rhombohedral tantalum disulfide (R-3m, no. 166), O-for-S substitution (site 1 of 2), 1/16 substitution
functional: SevenNet-l3i5 (machine-learned potential)
remark: doubtful: it includes the strain energy of another functional's geometry
ΔE<sub>sub</sub>: -1.59 eV